DFT results

At the WC level, LiPt3CdZn3 [P-4m2] shows an average DOS within approximately ±0.4 eV of the Fermi level of 0.322 states/eV per atom.